DFT results

TaSi (space group Cmmm); LDA; lowest optical phonon at the zone centre (negative if imaginary) -94.55 cm⁻¹